First-principles data

| Formula | Method | Remark | ΔE_sub of As relative to the most stable As state there [eV] | Energy of the As_Ir–v_Ir pair above the most favourable As configuration there [eV] |
|---|---|---|---|---|
| As grain-boundary diffusion in the Σ = 11 (113)[1-10] symmetric tilt GB of FCC Ir | RPBE | the same calculation in r2SCAN missed its lab check | 0.00 | 0.69 |